Q: What does r²SCAN+rVV10 give for the etch step *W + *Br → WBr(g) (the W is an adatom, and takes Br from the terrace) on W(110) with a terrace Br coverage of 0.9 nm⁻² (1.13 nm² slab cell)?
A: The zero-point correction to the activation barrier is -0.01 eV.